Simulation summary

Crystal, Case, Functional, Remark, Result
gaseous HfCp(NH2)2⁺, "singlet, cation of: diamido(cyclopentadienyl)hafnium", ωB97X-D3(BJ), -, zero point energy (ZPE) 3.673 eV
gaseous CoF, name: cobalt monofluoride, ωB97X-D3(BJ), a ground state's spin is unsure, zero point energy (ZPE) 0.039 eV; harm. freq. 625 cm-1
gaseous GaMeCl⁻, "singlet, anion of: chloro(methyl)gallium", ωB97X-D3(BJ), -, zero point energy (ZPE) 0.948 eV; ω_min (harmonic) 100 cm-1; ω_max (harmonic) 3089 cm-1
gaseous LaCp3⁻, "doublet, anion of: tris(cyclopentadienyl)lanthanum", ωB97X-D3(BJ), -, zero point energy (ZPE) 6.794 eV
gaseous Si(nPr)⁻, "triplet, anion of: propylsilicon", ωB97X-D3(BJ), -, zero point energy (ZPE) 2.521 eV
gaseous [(GaF3)2]⁺, "doublet, cation of: gallium trifluoride dimer", ωB97X-D3(BJ), -, zero point energy (ZPE) 0.401 eV; ω_min (harmonic) 98 cm-1; ω_max (harmonic) 816 cm-1
gaseous BF3(OH2), name: aquatrifluoroboron, ωB97X-D3(BJ), -, zero point energy (ZPE) 1.028 eV; ω_min (harmonic) 70 cm-1; ω_max (harmonic) 3894 cm-1
gaseous GaCl2(OSiH3), name: dichloro(siloxo)gallium, ωB97X-D3(BJ), -, zero point energy (ZPE) 0.886 eV; ω_min (harmonic) 44 cm-1; ω_max (harmonic) 2268 cm-1